Task: estimate the PBEsol result for Fe-site Co (Co$_\text{Fe}$) in FeLa$_{2}$NaO$_{6}$ (R$\bar{3}$, rhombohedral) (1-in-4 replacement).
Answer: ΔE$_{sub}$ 1.86 eV